Relaxed structures from a DFT study of an O vacancy near the interface of SiO2 on Si(001) (model 3)

They can include metastable forms and reference structures, such as a clean host or a free molecule. Learned potentials proposed many of the starting structures, and made any amorphous part.

A periodic cell (H12O137Si266, charge +1, net moment 1 μB), relaxed in HSE06:
415
Lattice="10.8886 10.8886 0 -10.8886 10.8886 0 0.5359 0.1607 30.0152" pbc="T T T"
O -8.065 8.182 0.184
O 2.824 8.184 0.168
O -2.563 2.703 0.281
O -2.567 13.588 0.274
Si 1.671 7.094 0.623
Si -6.949 9.307 0.65
Si 3.938 9.308 0.646
Si -6.493 15.008 0.639
Si 1.669 17.984 0.643
Si -9.6 12.153 0.728
Si 1.291 12.155 0.709
Si 4.406 15.009 0.656
Si -3.422 7.372 0.803
Si -1.736 9.103 0.763
Si -3.642 12.448 0.788
Si 7.252 12.452 0.796
Si -3.425 18.253 0.804
Si -1.741 19.983 0.769
Si -1.448 3.77 0.862
Si -1.449 14.647 0.865
Si 2.834 5.418 1.874
Si 2.832 16.3 1.884
Si -2.559 5.51 2.001
Si -5.301 8.201 1.966
Si 0.098 8.201 1.982
Si 5.586 8.202 1.962
Si -8.06 10.905 1.992
Si 2.822 10.905 1.985
Si -2.558 16.393 2
Si 0.094 19.091 1.995
Si -2.586 10.84 2.113
Si 8.307 10.839 2.114
Si -5.223 13.651 2.058
Si 5.674 13.653 2.072
Si 0.066 2.613 2.188
Si 0.056 13.479 2.188
Si 1.505 4.081 3.332
Si -6.654 6.757 3.288
Si 4.234 6.76 3.28
Si -6.658 12.264 3.337
Si 4.227 12.262 3.335
Si 1.497 14.956 3.333
Si -3.906 4.154 3.416
Si -1.161 6.783 3.39
Si -9.427 9.556 3.369
Si -4.038 9.557 3.425
Si 1.461 9.554 3.363
Si 6.85 9.559 3.421
Si -3.911 15.038 3.408
Si -1.164 17.665 3.395
Si -1.251 12.142 3.534
Si 9.647 12.149 3.525
Si 0.178 5.425 4.744
Si -5.32 5.46 4.744
Si -8.027 8.144 4.656
Si 2.862 8.144 4.65
Si -2.596 8.157 4.703
Si -8.023 13.618 4.704
Si 2.864 13.612 4.707
Si -5.323 16.35 4.735
Si 0.174 16.304 4.748
Si -2.602 19.045 4.7
Si -2.586 2.727 4.763
Si 0.151 10.832 4.83
Si -5.349 10.923 4.774
Si 5.538 10.922 4.771
Si -2.594 13.615 4.766
Si 0.153 21.729 4.829
Si -1.194 4.065 6.094
Si -3.942 6.809 6.094
Si 1.534 6.801 6.073
Si -6.701 9.51 6.071
Si -1.245 9.48 6.123
Si 4.186 9.507 6.067
Si 1.513 12.247 6.1
Si -9.375 12.257 6.098
Si -3.965 12.269 6.118
Si 6.927 12.269 6.11
Si -1.201 14.95 6.103
Si -6.669 14.974 6.082
Si 4.22 14.967 6.086
Si -3.95 17.7 6.088
Si 1.531 17.686 6.074
Si -1.249 20.372 6.113
Si -2.569 5.423 7.433
Si 0.147 8.127 7.444
Si -5.313 8.175 7.44
Si 5.567 8.173 7.441
Si -8.038 10.876 7.444
Si 2.852 10.866 7.448
Si -2.582 16.317 7.431
Si 0.138 19.021 7.437
Si 0.147 2.71 7.466
Si 2.874 5.445 7.455
Si -2.592 10.885 7.457
Si 8.295 10.884 7.451
Si -5.317 13.628 7.459
Si 0.148 13.589 7.467
Si 5.578 13.619 7.46
Si 2.874 16.332 7.455
Si 1.514 4.071 8.805
Si -1.198 6.762 8.796
Si 4.231 6.806 8.824
Si -3.961 9.534 8.81
Si 1.491 9.501 8.805
Si 6.922 9.534 8.804
Si -1.223 12.232 8.829
Si 4.221 12.235 8.784
Si 9.66 12.238 8.819
Si -6.678 12.253 8.784
Si -3.937 14.971 8.81
Si 1.516 14.953 8.803
Si 6.965 14.962 8.808
Si -1.215 17.662 8.79
Si 4.236 17.696 8.817
Si 1.479 20.404 8.791
Si -2.577 8.132 10.111
Si -5.328 10.921 10.149
Si 0.146 16.303 10.145
Si -2.597 19.025 10.117
Si 0.158 5.409 10.171
Si 2.854 8.161 10.188
Si 0.146 10.857 10.172
Si 5.561 10.902 10.164
Si -8.015 13.603 10.164
Si -2.592 13.604 10.184
Si 2.894 13.597 10.154
Si 8.293 13.588 10.195
Si -5.286 16.329 10.175
Si 5.623 16.333 10.16
Si 2.851 19.065 10.157
Si 0.138 21.762 10.165
Si -1.205 4.058 11.528
Si 1.527 6.748 11.543
Si -3.906 6.803 11.521
Si -1.235 9.464 11.483
Si 4.218 9.546 11.533
Si 9.629 9.496 11.466
Si -6.697 9.584 11.501
Si -9.367 12.234 11.514
Si 1.548 12.217 11.495
Si -3.994 12.267 11.541
Si -6.645 14.961 11.525
Si -1.21 14.968 11.524
Si 4.278 14.955 11.506
Si -3.924 17.688 11.532
Si 1.516 17.651 11.493
Si 6.883 12.253 11.562
Si 0.1 8.077 12.849
Si -5.297 8.228 12.782
Si -2.643 10.814 12.788
Si 8.217 10.796 12.825
Si 0.2 13.592 12.806
Si 2.951 16.332 12.84
Si 0.087 18.989 12.783
Si 0.164 2.686 12.861
Si -2.557 5.418 12.894
Si 2.931 5.415 12.926
Si 5.583 8.171 12.859
Si -8.028 10.916 12.938
Si 2.885 10.902 12.931
Si -2.565 16.328 12.907
Si -5.335 13.639 12.961
Si 5.563 13.644 12.991
Si -1.223 12.171 14.005
Si 1.503 9.416 14.131
Si 9.591 12.179 14.062
Si 1.437 20.322 14.103
Si 1.558 4.025 14.236
Si -3.998 9.522 14.236
Si 1.603 14.937 14.151
Si 4.301 17.78 14.16
Si -1.217 6.742 14.3
Si 4.313 6.819 14.282
Si 6.902 9.467 14.291
Si -3.939 15.015 14.304
Si 6.976 15.033 14.328
Si -1.216 17.707 14.263
Si -6.679 12.288 14.377
Si 4.204 12.27 14.387
Si 0.032 10.714 15.345
Si 10.871 10.723 15.37
Si -2.495 13.534 15.403
Si 0.288 16.349 15.442
Si 8.37 13.542 15.524
Si 2.849 19.073 15.476
Si 0.217 5.371 15.598
Si -5.127 5.757 15.619
Si -2.676 8.1 15.578
Si 2.843 8.137 15.569
Si 8.278 8.106 15.69
Si -5.28 10.915 15.685
Si 5.602 10.879 15.683
Si 3.015 13.848 15.732
Si 3.025 2.932 15.765
Si 5.806 5.648 15.752
O 1.04 0.856 16.091
O 0.968 11.668 16.293
Si -0.787 14.634 16.524
Si -1.469 9.636 16.742
Si -0.797 3.63 16.772
Si 4.208 15.507 16.804
Si 1.826 17.47 16.835
Si 4.176 4.552 16.913
Si 1.774 6.541 16.933
Si 4.126 9.528 16.918
Si -6.872 9.636 16.867
Si 9.4 9.724 16.904
Si -3.491 11.999 16.857
Si 7.272 12.026 16.937
Si 0.791 1.981 17.227
O 2.305 2.569 17.247
Si 0.716 12.997 17.166
O 2.25 13.527 17.213
Si -4 7.112 17.26
O -2.463 10.814 17.311
Si 7.061 6.902 17.363
O 8.358 10.89 17.424
O 3.018 16.49 17.381
O 2.999 5.586 17.45
H -7.789 10.566 17.579
H 3.259 10.41 17.752
H -1.2 15.106 17.848
H -1.218 4.021 18.13
O -0.861 8.925 18.079
O 5.021 14.864 18.051
O 1.121 18.133 18.14
O 6.762 12.869 18.247
O -0.887 19.865 18.235
O 1.067 7.139 18.282
O -3.694 12.822 18.274
Si 5.543 8.437 18.406
Si -5.519 8.55 18.383
O 0.286 1.19 18.544
O -0.008 12.497 18.553
Si -0.307 7.668 18.924
Si 6.268 14.277 18.872
O -3.38 4.441 18.957
O -1.37 6.441 18.995
Si -0.163 18.618 18.973
Si -2.947 6.008 19.149
O -1.155 17.339 19.145
O 6.093 9.78 19.21
O -4.966 9.867 19.253
Si -2.645 16.72 19.31
O -2.621 15.046 19.423
O -6.103 7.544 19.552
O 4.888 7.491 19.579
Si -3.315 13.617 19.588
Si 0.184 1.335 20.146
Si -0.261 12.434 20.109
O 5.672 14.034 20.34
O 0.013 8.297 20.391
O -2.054 12.495 20.418
O -4.645 13.755 20.445
O 0.346 19.142 20.411
O 0.972 2.696 20.48
O -6.396 11.784 20.632
O 9.517 12.26 20.637
O -3.234 6.335 20.727
Si 5.784 10.425 20.671
Si -5.457 10.471 20.673
O 0.252 11.033 20.687
O 4.702 11.63 20.721
O 3.558 3.312 20.789
O -10.04 10.889 20.793
O 0.389 13.674 20.837
O -3.126 17.143 20.805
O 3.076 13.665 21.011
Si -6.368 7.716 21.143
Si -6.056 13.289 21.142
Si 4.684 7.708 21.171
O 7.163 11.035 21.225
Si 4.612 13.179 21.197
O 1.693 5.106 21.297
Si -0.249 9.601 21.287
Si 2.034 3.508 21.377
O -1.855 9.891 21.363
O -4.142 11.06 21.42
O 1.607 15.856 21.441
Si 0.165 20.426 21.373
O 3.129 7.421 21.492
O -6.176 9.295 21.502
O 9.458 9.799 21.52
O 3.02 18.135 21.467
O 5.151 9.214 21.558
Si 8.708 11.229 21.605
Si -2.598 11.283 21.612
Si 1.693 14.244 21.637
O 5.553 6.665 22.037
O -5.356 6.857 22.05
Si -3.91 6.15 22.192
Si -3.85 16.977 22.248
Si 2.333 6.244 22.259
Si 2.324 16.983 22.35
O -4.038 4.59 22.616
O 0.408 9.392 22.728
O -5.703 13.421 22.715
O 5.103 13.417 22.723
O -3.91 15.416 22.704
O 1.866 2.853 22.84
O 0.818 20.121 22.807
O -2.252 11.932 23.019
O 8.782 11.778 23.109
O 1.451 13.741 23.142
O 3.473 16.175 23.148
O 3.379 5.407 23.154
O 1.24 6.933 23.21
O -3.105 6.932 23.363
O 1.323 17.63 23.425
O -3.14 17.835 23.41
H 2.14 3.3 23.644
Si -4.76 14.379 23.627
Si 6.118 14.37 23.558
Si 0.575 8.244 23.868
H 1.93 14.131 23.88
Si 0.672 19.009 23.963
O 7.164 13.424 24.335
O -0.867 18.719 24.269
O -0.869 7.808 24.378
Si -2.854 12.115 24.531
Si 8.055 12.086 24.506
O -3.797 13.422 24.499
O -5.668 15.235 24.639
Si 3.835 5.165 24.667
Si -2.303 7.212 24.743
O 5.278 15.178 24.68
Si 3.896 15.997 24.688
Si -2.276 18.144 24.742
O -3.687 10.773 24.914
O 7.138 10.809 24.939
O 1.431 8.831 25.084
O 2.652 4.24 25.282
O 2.692 15.108 25.321
O 1.379 19.533 25.294
O 4.02 6.58 25.386
O 4.059 17.437 25.378
O -2.146 5.813 25.548
O -1.589 12.38 25.484
O -2.091 16.747 25.548
O 9.24 12.361 25.565
O -2.991 8.338 25.688
O 7.939 8.386 25.688
O -5.484 8.834 25.748
O 5.417 8.831 25.771
Si -4.035 9.548 25.941
H -8.042 10.608 25.913
H 2.862 10.711 25.941
Si 6.859 9.567 25.951
O 0.722 2.67 26.16
O 0.736 13.578 26.198
Si 2.125 9.522 26.38
Si -6.359 7.655 26.462
Si 4.496 7.683 26.466
Si -8.743 9.446 26.468
Si 1.992 3.566 26.598
Si 2.011 14.465 26.64
Si -0.766 2.233 26.672
Si -0.766 13.142 26.652
O -1.532 3.62 27.034
Si -1.916 5.197 27.031
O 3.168 8.432 27.014
O -1.561 14.517 26.997
Si -1.922 16.104 27.024
O -7.66 8.386 27.085
O -7.771 13.532 27.292
O 3.117 13.533 27.347
O -3.989 10.211 27.42
O 6.913 10.2 27.444
O -5.6 15.056 27.422
O 5.296 15.053 27.443
O 1 9.966 27.458
O 1.592 4.763 27.591
O -5.493 6.844 27.572
O 5.329 6.854 27.591
O 1.604 15.679 27.606
O 1.084 20.848 27.575
O -0.711 6.039 27.736
O -3.291 5.381 27.846
O 5.359 12.346 27.774
O -5.54 12.35 27.776
O -3.319 16.303 27.797
O -0.724 16.917 27.771
O -0.612 12.065 27.855
O 10.331 12.06 27.883
Si -6.341 13.733 28.014
Si 4.564 13.725 28.036
Si 6.019 16.343 28.131
Si -4.894 16.355 28.114
Si 0.105 10.769 28.542
Si -4.756 11.131 28.514
Si 6.142 11.13 28.52
Si 0.575 5.521 28.585
Si 11.006 10.758 28.594
Si 0.572 16.41 28.607
O -0.965 9.744 29.203
O 9.912 9.726 29.205
O 1.403 6.7 29.31
O -5.79 10.188 29.326
O 5.097 10.194 29.328
O 1.387 17.594 29.337
H -3.169 7.287 29.387
H -3.171 18.166 29.388
O -3.683 11.817 29.497
O 7.204 11.824 29.508
O 0.018 4.452 29.645
O -6.525 14.046 29.591
O 4.401 14.028 29.616
H 2.373 2.335 29.738
O 0.031 15.317 29.652
O -5.113 16.237 29.719
O 5.772 16.248 29.734
O 0.99 11.25 29.799
H 2.395 13.285 29.789
O -9.959 11.226 29.905

A periodic cell (H12O137Si266), relaxed in HSE06:
415
Lattice="10.8886 10.8886 0 -10.8886 10.8886 0 0.5359 0.1607 30.0152" pbc="T T T"
O -8.066 8.189 0.183
O 2.816 8.185 0.17
O -2.569 2.705 0.281
O -2.561 13.589 0.272
Si 1.666 7.091 0.623
Si 3.932 9.308 0.643
Si -6.484 14.997 0.635
Si 4.398 15.014 0.647
Si 1.67 17.986 0.633
Si 1.287 1.282 0.729
Si -1.734 9.101 0.748
Si -6.95 9.313 0.651
Si 1.282 12.166 0.725
Si -3.428 7.374 0.799
Si -3.634 12.447 0.787
Si 7.243 12.458 0.799
Si -3.43 18.262 0.792
Si -1.745 19.996 0.754
Si -1.451 3.772 0.856
Si -1.448 14.656 0.857
Si 2.83 5.407 1.867
Si 2.828 16.308 1.88
Si -2.569 5.51 1.999
Si -5.307 8.203 1.968
Si 0.09 8.198 1.984
Si 5.579 8.201 1.959
Si -8.071 10.908 1.991
Si 2.816 10.905 1.987
Si -2.567 16.398 1.989
Si 0.085 19.093 1.98
Si -2.581 10.837 2.107
Si 8.296 10.84 2.111
Si -5.219 13.647 2.061
Si 5.658 13.655 2.07
Si 0.051 2.611 2.192
Si 0.054 13.5 2.194
Si 1.494 4.079 3.333
Si -6.669 6.76 3.288
Si 4.225 6.755 3.276
Si -6.667 12.265 3.336
Si 4.217 12.263 3.338
Si 1.492 14.972 3.335
Si -3.923 4.155 3.417
Si -1.174 6.782 3.393
Si -9.442 9.556 3.363
Si -4.042 9.563 3.421
Si 1.451 9.554 3.364
Si 6.839 9.558 3.42
Si -3.915 15.043 3.406
Si -1.175 17.671 3.386
Si -1.254 12.149 3.53
Si 9.63 12.146 3.528
Si 2.851 8.139 4.649
Si 0.163 5.42 4.747
Si -2.613 8.158 4.704
Si -8.035 13.615 4.705
Si 2.849 13.617 4.705
Si -5.333 16.347 4.735
Si 0.159 16.313 4.746
Si 5.541 16.344 4.745
Si -2.614 19.043 4.699
Si 2.841 19.033 4.654
Si -2.607 2.719 4.766
Si 0.141 10.837 4.83
Si -5.361 10.923 4.772
Si 5.525 10.918 4.772
Si -2.602 13.617 4.765
Si 0.134 21.72 4.83
Si -1.215 4.057 6.095
Si -3.978 6.815 6.083
Si 1.519 6.799 6.073
Si -6.723 9.511 6.066
Si -1.264 9.488 6.121
Si 4.173 9.504 6.07
Si -9.393 12.248 6.095
Si -3.979 12.274 6.115
Si 1.499 12.257 6.1
Si 6.91 12.259 6.12
Si -6.682 14.972 6.083
Si -1.214 14.956 6.103
Si 4.195 14.961 6.098
Si -3.962 17.699 6.09
Si 1.509 17.69 6.078
Si -1.267 20.364 6.123
Si -2.622 5.414 7.407
Si 0.124 8.129 7.436
Si -5.344 8.181 7.443
Si 5.553 8.167 7.446
Si -8.061 10.869 7.446
Si 2.834 10.871 7.442
Si -2.598 16.316 7.438
Si 0.127 2.694 7.466
Si 2.857 5.44 7.456
Si -2.611 10.894 7.459
Si 8.271 10.867 7.467
Si -5.332 13.625 7.464
Si 0.132 13.599 7.471
Si 5.547 13.598 7.469
Si 2.845 16.335 7.462
Si 0.114 19.01 7.453
Si -1.264 6.765 8.748
Si 1.493 4.061 8.8
Si 4.215 6.801 8.827
Si 1.466 9.517 8.79
Si 6.905 9.51 8.832
Si -3.997 9.552 8.808
Si -6.701 12.249 8.781
Si -1.244 12.247 8.83
Si 4.205 12.207 8.809
Si 9.639 12.223 8.827
Si -3.952 14.971 8.818
Si 1.49 14.962 8.821
Si 6.921 14.957 8.803
Si -1.238 17.649 8.817
Si 4.207 17.699 8.824
Si 1.46 20.391 8.8
Si 0.065 5.392 10.096
Si -2.621 8.135 10.088
Si 2.881 13.602 10.149
Si 2.822 8.168 10.161
Si 5.53 10.849 10.207
Si -5.353 10.94 10.167
Si 0.122 10.87 10.165
Si -8.029 13.595 10.168
Si -2.602 13.619 10.202
Si 8.244 13.571 10.178
Si -5.304 16.322 10.186
Si 0.118 16.298 10.192
Si 5.584 16.331 10.167
Si -2.625 18.996 10.162
Si 2.83 19.063 10.181
Si 0.111 21.735 10.176
Si 1.397 6.776 11.409
Si -1.296 9.488 11.449
Si -1.271 4.056 11.495
Si 4.218 4.079 11.536
Si -3.943 6.812 11.511
Si -6.712 9.588 11.519
Si -9.39 12.217 11.501
Si 1.536 12.232 11.481
Si 4.251 14.95 11.527
Si 1.5 17.649 11.532
Si -1.272 20.351 11.502
Si 4.189 9.472 11.592
Si 6.867 12.225 11.568
Si -4.023 12.312 11.556
Si -1.237 14.962 11.59
Si -3.945 17.642 11.589
Si 2.735 5.427 12.745
Si 0.076 2.646 12.795
Si 0.03 8.088 12.785
Si -5.308 8.233 12.804
Si -2.686 10.831 12.779
Si 8.185 10.754 12.843
Si 0.205 13.58 12.838
Si -2.599 5.429 12.88
Si -8.042 10.928 12.948
Si 2.858 10.912 12.914
Si 2.923 16.319 12.883
Si 0.079 18.974 12.85
Si 5.525 8.04 12.956
Si 5.559 13.629 12.987
Si -5.323 13.696 13.021
Si -2.59 16.314 13.015
Si 1.403 9.461 14.046
Si -1.218 12.127 13.992
Si 1.43 4.035 14.097
Si 9.58 12.137 14.072
Si 1.448 20.328 14.139
Si 4.018 6.705 14.216
Si 1.586 14.925 14.222
Si 4.304 17.763 14.176
Si -1.272 6.785 14.267
Si 6.862 9.418 14.306
Si -4.019 9.554 14.252
Si 6.972 15.017 14.325
Si -6.684 12.321 14.361
Si 4.205 12.256 14.377
Si -1.205 17.672 14.352
Si -3.875 14.965 14.49
Si 2.723 8.216 15.446
Si 0.016 10.725 15.362
Si 10.916 10.755 15.419
Si -2.391 13.455 15.447
Si 0.16 5.39 15.514
Si 8.385 13.53 15.513
Si 2.866 19.063 15.493
Si 3.029 3.103 15.562
Si -5.109 5.742 15.63
Si -2.649 8.178 15.601
Si 0.26 16.284 15.584
Si 8.258 8.113 15.712
Si 5.586 10.856 15.684
Si -5.289 10.96 15.703
Si 3.062 13.831 15.75
Si 4.108 5.141 16.019
O 1.064 11.742 16.105
O -9.794 11.776 16.131
Si -0.77 3.643 16.738
Si -0.741 14.522 16.718
Si -4.619 15.831 16.657
Si 1.711 6.613 16.792
Si 4.239 15.496 16.846
Si 4.044 9.516 16.855
Si -6.854 9.639 16.874
Si -1.459 9.7 16.855
Si 9.417 9.729 16.918
Si -3.507 12.034 16.922
Si 7.277 12.011 16.916
Si 1.851 17.465 16.869
O 2.41 2.764 17.084
Si 0.921 2.093 17.2
O 3.047 5.729 17.158
Si -3.965 7.111 17.233
Si 0.839 12.886 17.228
O 2.36 13.462 17.238
O -2.494 10.845 17.414
O 8.368 10.891 17.429
O 3.045 16.481 17.405
Si 7.089 7.012 17.466
H -7.789 10.537 17.606
H 3.164 10.408 17.662
H -1.25 14.909 18.045
H -1.18 4.038 18.097
O 5.039 14.877 18.119
O 1.062 7.105 18.193
O -0.853 8.932 18.165
O 6.767 12.871 18.204
O -3.829 12.957 18.242
O 1.196 18.187 18.169
O -0.842 19.89 18.246
Si 5.412 8.421 18.385
Si -5.457 8.558 18.355
O 0.498 1.372 18.587
O 0.3 12.14 18.553
Si -4.212 14.505 18.595
O -3.32 4.443 18.89
Si -0.258 7.637 18.937
Si 6.331 14.279 18.867
O -1.34 6.425 18.988
Si -0.102 18.651 18.994
Si -2.915 6.01 19.127
O 5.953 9.775 19.175
O -4.803 9.85 19.156
O -1.074 17.36 19.15
O -3.02 15.383 19.318
Si -2.645 16.984 19.364
O -6.05 7.581 19.541
O 4.761 7.476 19.559
O -5.415 14.381 19.682
Si 0.087 1.355 20.145
Si 0.043 12.169 20.142
O 0.205 8.133 20.403
O -6.096 11.89 20.382
O 9.376 12.095 20.434
O 5.87 14 20.371
O 0.391 19.187 20.432
O -1.539 12.132 20.531
Si -5.216 10.55 20.565
O 0.578 2.754 20.743
O -3.229 6.315 20.701
Si 5.696 10.385 20.659
O 0.693 10.799 20.729
O 4.714 11.663 20.731
O 0.704 13.531 20.668
O 3.185 3.031 20.835
O -10.098 10.936 20.813
Si -6.169 13.462 20.787
O -2.974 17.446 20.893
O 3.287 13.83 21.001
Si -6.295 7.835 21.127
Si 4.608 7.676 21.16
O 7.114 10.86 21.232
Si 4.748 13.21 21.212
Si 0.022 9.447 21.324
O -3.862 10.987 21.315
O 1.59 5.064 21.42
O -6.061 9.427 21.394
O 1.69 15.894 21.379
Si 0.17 20.452 21.409
Si 1.79 3.444 21.541
O 3.081 7.336 21.544
O 5.005 9.204 21.53
O -1.578 9.686 21.455
O 3.099 18.227 21.478
O 9.461 9.762 21.598
Si -2.291 11.133 21.572
Si 8.647 11.158 21.551
Si 1.829 14.269 21.551
O 5.577 6.687 21.985
O -5.291 6.978 22.055
Si -3.88 6.204 22.183
O -5.487 13.652 22.244
Si 2.337 6.152 22.348
Si 2.396 17.025 22.297
Si -3.787 17.13 22.257
O -4.036 4.656 22.647
O 5.235 13.391 22.746
O -3.735 15.561 22.655
O 0.685 9.205 22.762
O 0.846 20.152 22.836
O 1.654 2.876 23.041
O 8.722 11.861 22.996
O 3.461 5.29 23.117
O -2.075 11.675 23.07
O 1.551 13.771 23.056
O 3.536 16.221 23.12
O -3.036 6.967 23.336
Si -4.629 14.415 23.377
O 1.374 17.644 23.376
O 1.359 6.779 23.457
O -3.216 17.983 23.503
Si 6.176 14.405 23.589
H 2.074 3.309 23.786
H 1.959 14.207 23.808
Si 0.676 8.146 23.971
Si 0.708 18.996 23.952
O -3.73 13.355 24.19
O -0.826 18.667 24.248
O -0.813 7.791 24.409
Si -2.812 12.054 24.444
O 7.242 13.497 24.391
Si 8.105 12.128 24.455
O -5.572 15.109 24.5
Si 3.969 5.088 24.62
Si -2.267 7.229 24.733
O 5.28 15.173 24.696
Si 3.911 16.015 24.666
Si -2.251 18.191 24.78
O -3.725 10.798 24.942
O 7.204 10.848 24.927
O 1.447 8.781 25.217
O 2.78 4.231 25.325
O 4.201 6.519 25.316
O 2.685 15.141 25.283
O 1.401 19.49 25.305
O 4.074 17.439 25.387
O -2.156 5.82 25.538
O -1.638 12.399 25.499
O 9.35 12.362 25.459
O -2.113 16.778 25.574
O -2.962 8.357 25.671
O 5.518 8.812 25.73
O 8.066 8.469 25.755
O -5.465 8.827 25.756
Si -4.019 9.552 25.94
Si 6.926 9.606 25.944
H -8.035 10.586 25.903
H 2.942 10.665 25.989
O 0.779 2.7 26.148
O 0.749 13.569 26.141
Si 4.61 7.642 26.409
Si 2.214 9.478 26.45
Si -6.336 7.651 26.47
Si -8.727 9.423 26.468
Si -0.715 2.237 26.611
Si 2.055 3.572 26.609
Si -0.748 13.129 26.621
Si 2.01 14.47 26.591
O -1.516 3.605 26.979
Si -1.903 5.182 27.003
O 3.285 8.365 26.998
O -1.502 14.523 26.996
Si -1.896 16.1 27.027
O -7.635 8.381 27.101
O -7.75 13.506 27.325
O 3.123 13.549 27.305
O -3.968 10.174 27.442
O 6.915 10.241 27.436
O -5.576 15.039 27.41
O 5.314 15.052 27.444
O 1.637 4.763 27.606
O -5.464 6.839 27.578
O 5.426 6.834 27.56
O 1.137 9.942 27.573
O 1.596 15.663 27.584
O 1.097 20.829 27.572
O -0.687 6.014 27.706
O -0.546 12.036 27.811
O 10.352 12.056 27.823
O -5.505 12.332 27.761
O 5.338 12.352 27.786
O -3.274 16.24 27.845
O -0.707 16.933 27.768
O -3.263 5.356 27.85
Si -6.305 13.71 28.01
Si 4.553 13.74 28.024
Si -4.854 16.326 28.112
Si 6.046 16.335 28.131
Si -4.733 11.115 28.512
Si 6.131 11.143 28.521
Si 0.588 5.51 28.575
Si 0.142 10.758 28.556
Si 11.019 10.77 28.566
Si 0.585 16.406 28.593
O -0.951 9.729 29.185
O 9.918 9.755 29.197
O 1.393 6.7 29.312
O -5.784 10.195 29.335
O 5.096 10.191 29.327
O 1.411 17.585 29.32
H -3.181 7.286 29.385
H -3.183 18.175 29.378
O -3.669 11.81 29.5
O 7.189 11.834 29.515
O 0.017 4.447 29.638
O -6.477 14.017 29.59
O 4.366 14.052 29.602
O 0.038 15.327 29.652
O -5.115 16.231 29.714
O 5.791 16.239 29.735
H 2.394 2.386 29.783
H 2.382 13.26 29.768
O -9.944 11.264 29.866
O 0.931 11.262 29.869
